First-principles data

Compound, System, Functional, Remark, Transition level above valence band of InAs (+3/+1) [eV], Transition level above valence band of InAs (+2/+1) [eV], Transition level above valence band of InAs (+1/0) [eV], Transition level above valence band of InAs (-1/-2) [eV]
arsenic vacancy near the interface between HfO₂ and In-terminated InAs(001), "8.1 Å deep in InAs, measured from interface 1 (upper cation-terminated (001) face of InAs against HfO₂), 4 In neighbours", TASK, one site in one model; one charge is only metastable; the same calculation in HSE06 missed its lab check, -0.27, -0.60, 0.61, 1.28